formula  symmetry  functional  theoretical band-gap energy [eV]
Co4Se4BrCl3  P1  HSE  2.09